{"compound": "orthorhombic LaAuZn", "space_group": "Pnma", "method": "PET-OMAD-S (machine-learned potential)", "remark": "doubtful: it relaxed to a cell whose proportions differ from the given one's by over 8%", "K0 [GPa]": 72}
{"compound": "Cs2HfF4Br2", "space_group": "C2/m", "method": "PET-MAD-S 1.6 (machine-learned potential)", "remark": "doubtful: it relaxed to a cell whose proportions differ from the given one's by over 8%", "K0 [GPa]": 15}
{"compound": "Rb2GeBr4", "space_group": "I4/mmm", "method": "PBEsol", "Debye temperature from elastic constants [K]": 147.4}
{"compound": "tetragonal Li5PO", "space_group": "P4/mmm", "method": "OFR2", "computed minimum vertical band gap [eV]": 1.462}
{"compound": "trigonal CoAg2Cu3Sn6", "space_group": "P3m1", "method": "rSCAN", "mean density of states in a window of roughly ±0.4 eV centred on EF [states/eV per atom]": 0.408}
{"compound": "Sc2H2FBr3", "space_group": "P3m1", "system": "+4.5% shear strain between [11-20] and [0001]", "method": "GW (G0W0 from r2SCAN)", "computed minimum vertical band gap [eV]": 5.034}
{"compound": "hexagonal Hf2ZnC", "space_group": "P63/mmc", "method": "PET-OMat-S (machine-learned potential)", "remark": "without LO-TO splitting", "highest phonon wavenumber at q = 0 (without LO–TO splitting) [cm⁻¹]": 591}
{"compound": "hexagonal SrAg4Zn", "space_group": "P-6m2", "system": "+1% biaxial strain in the (0001) plane", "method": "LDA", "computed electronic band gap [eV]": 0.0}